DFT results

## hydroxylated bixbyite In₂O₃(111) with 3.4×10¹⁴ cm⁻² bridging OH groups, reaction O-InMe2* + O3 → O-InMe(OOOMe)* (oxidant's insertion; following O-H* + InMe3 → O-InMe2* + CH4; the grafted In is bonded to one O and one OH of the surface), slab model with a 1.78 nm² lateral cell
RPBE//r²SCAN+rVV10 results
remark: not checked against measurements; a barrierless path may exist; one determinant describes ozone poorly; the saddle may be that of another motion
ETS − E(separated reactants): -0.11 eV
Ea,rev (from an intermediate): 2.10 eV

## hexagonal La2O3 (P-3m1), interstitial O, net spin 1 μB at charge -1 and 0 μB at charge -2
r2SCAN results
remark: one charge is never the lowest (negative U)
ΔQ in the one-dimensional configuration coordinate diagram (-1/-2): 3.70 amu^½ Å
max. atomic displacement, -1/-2: 0.19 Å

## amorphous indium gallium zinc oxide with an atomic ratio of In:Ga:Zn = 2:1:3, In atom (bonded to 5 O at 2.09 to 2.25 Å), defect-free, melt-quenched sample 6
LAK on r²SCAN geometries results
remark: such values missed their lab check, which had only other elements; a learned potential made the glass
C_Q(¹¹⁵In): 119 MHz

## α-cristobalite SiO₂(101) surface with 4.9 single silanol groups per nm², band of the Mo-N stretch of N bonded to two C and Mo (3 modes per cell) at the reacting site before the step O-Mo(NMe2)3* → O-MoH(NMe2)2* + MeN=CH2 (earlier: Mo(NMe2)4 binds at O-H and loses NMe2 as HNMe2), computational cell 1.6 nm² in area
r²SCAN+rVV10 results
remark: such values missed their lab check in r2SCAN+rVV10; less sure, as it couples to atoms that were held
ν̃_harm of the band's lowest-wavenumber component: 537 cm^-1
maximum harmonic wavenumber among the band's modes: 585 cm^-1
harmonic wavenumber for polarization perpendicular to the surface: 558 cm^-1
harmonic frequency for in-plane polarization: 546 cm^-1

## P21/c Hf₀.₅Zr₀.₅O₂ with 12.5% of the cations replaced by Ti, epitaxial constraint: polar phase (111), biaxial strain 0%, orientation of lowest energy for this phase, 1 SQS, Hf₁₄Zr₁₄Ti₄O₆₄
HSE06 on r²SCAN+rVV10 geometries results
remark: not checked against measurements; the monoclinic phase is strongly distorted
total energy relative to the ferroelectric orthorhombic (Pca2_1) film: -13.9 meV per formula unit

## interstitial C near the interface of SiO2 on the polar faces of 4H-SiC (model 3), 0.6 Å into the amorphous SiO2 from interface 2, the C face, (000-1), of 4H-SiC against SiO2, bonded to 1 C + 1 O at charge +2, bonded to 1 C + 1 H + 1 O + 1 Si at charge -2
HSE06 results
remark: one site in one model; includes a wider rearrangement of the stack; the defect moves or rebonds away from this site; this method missed its lab check
U_eff = E(q+1) + E(q−1) − 2E(q) at q = 0: 3.15 eV
U_eff = E(q+1) + E(q−1) − 2E(q) at q = -1: -0.39 eV

## Ti₂AlN (P6₃/mmc), vacancy-mediated migration of Ge, substitutional on the Al site, paired with V_Al
r2SCAN results
remark: this method missed its lab check; diffusion in real samples may be far faster
Ea for diffusion, equilibrium cv, vs. bulk Al: 3.88 eV

## TiTaN₂ (I4₁/amd), interstitial H diffusion, highest saddle for 3D diffusion, H coordinated by 1 Ti, 1 Ta and 2 N
r2SCAN results
remark: the real crystal is probably full of vacancies, unlike this ideal one; rough, from a coarse k-mesh
relaxation volume: 5.5 Å³

## hydroxylated wurtzite ZnO(0001), OH_br density = 5.6 nm⁻² (br = bridging), reaction O-In(NMe2)2* + H2O → O-In(NMe2)(OH)* + HNMe2 (co-reactant's ligand exchange; following O-H* + In(NMe2)3 → O-In(NMe2)2* + HNMe2; the grafted In is bonded to one O and one OH of the surface), slab model with a 1.08 nm² lateral cell
transition-state theory on r²SCAN+rVV10 results
remark: this method missed its lab check on barriers; a barrierless path may exist; the polar slab has an unscreened field; the products lie above the transition state; the reference surface relaxed to a lower form
log₁₀ of the first-order rate constant for crossing the barrier from an intermediate, in s⁻¹, at 100 °C: 11.5
log₁₀ of the first-order rate constant for crossing the barrier from an intermediate, in s⁻¹, at 200 °C: 11.9
log₁₀ of the first-order rate constant for crossing the barrier from an intermediate, in s⁻¹, at 300 °C: 12.1

## nickel monoaluminide (Pm-3m), off-center N on the Ni site
RPBE results
remark: not checked against measurements
ΔEf relative to the most stable N site (Ni-rich limit set by E_f = 0 for a native defect): 0.04 eV

## amorphous indium gallium zinc oxide with an atomic ratio of In:Ga:Zn = 10:1:1, Zn atom (bonded to 4 O; 3.75 Å from the defect) at interstitial H (charge -1; as H on metal; nearest metals Zn at 1.8 Å, In at 1.9 Å, In at 2.9 Å, In at 3.3 Å and In at 3.4 Å)
HSE06 on r²SCAN geometries results
remark: such values missed their lab check; a learned potential made the glass; the structure isn't a minimum in HSE06; usually not the lowest form at this charge
C_Q(⁶⁷Zn): -20.7 MHz

## OH-terminated amorphous InGaZnO₄ (6.9 OH nm⁻²), loss peak (mostly the O-H stretch of OH bonded to Ga) in the infrared difference spectrum (after less before, reacting groups only, field normal to the surface, 20 cm-1 line width) of the step O-AlCl2* + H2O → O-AlCl(OH)* + HCl (earlier: AlCl3 monomer binds at O-H and loses Cl as HCl), computational cell 1.2 nm² in area
r²SCAN+rVV10 results
remark: not checked against measurements; one small patch, and a learned potential made the glass; noisy force constants; the product may have lower forms
IR intensity loss per cell (equivalent single line of the same peak height): 3.7 km/mol

## Ga₂O₃ in the amorphous state, O atom (bonded to 3 Ga; 3.68 Å from the defect) at an O vacancy (charge +2; the missing O was bonded to 3 Ga; nearest metals Ga at 1.4 Å, Ga at 2.0 Å, Ga at 2.3 Å, Ga at 2.7 Å and Ga at 3.3 Å)
r2SCAN results
remark: not checked against measurements; a learned potential made the glass; without the cell's charged background, about 0.2 eV higher per unit of positive charge; with the core hole its sign may differ
initial-state O 1s core-level binding energy shift relative to the O average in the defect-free film: -0.48 eV
defect-induced initial-state shift in the O 1s binding energy of the same atom: 0.09 eV

## Mg substituting for Al at the Σ5 (310)[001] symmetric tilt grain boundary in L12 Al3Sc, 1.89 solute atoms per nm²
r²SCAN + Landauer transport results
remark: this method missed its lab check on pure metals' clean boundaries; may not be converged
change in specific resistance relative to the clean grain boundary: 0 fΩ m²
RA: 1.79 fΩ m²
1 − T̄ (T̄ = mean electron transmission probability): 50.9 %
Landauer conductance divided by cross-sectional area: 0.2840 ×10¹⁵ S/m²

## oxygen-deficient tetragonal Hf₀.₅Zr₀.₅O₂ (P42/nmc), 3.12% of O sites vacant with no charge compensation, epitaxial constraint: polar phase (001), biaxial strain -2%, orientation of lowest energy for this phase, 1 SQS, Hf₁₆Zr₁₆O₆₂
r²SCAN+rVV10 results
density (ρ): 8.347 g cm⁻³
effective polar-mode frequency: 183 cm^-1

## W(110), with half a layer of O in threefold hollows (2×1), surface W atom (bonded to O and 10 W, and to Cl and Mo of the adsorbate; 1.0 Å below the adsorbate-free surface's top heavy atom) beside reacted MoO2Cl2 (split into ClMoO2 (on W) and Cl (on W)), coverage 0.88 per nm²
r²SCAN ΔSCF on r²SCAN+rVV10 geometries results
remark: its lab check passed, but had no case like this; other products may be lower
EB(W 4f7/2) (EF = 0, calibrated to one experimental line): 31.63 eV
W 4f7/2 CLS relative to the substrate component: 0.24 eV
initial-state contribution to the W 4f7/2 core-level shift relative to the substrate peak: 0.35 eV
ΔBE_final(W 4f7/2) vs. substrate peak: -0.11 eV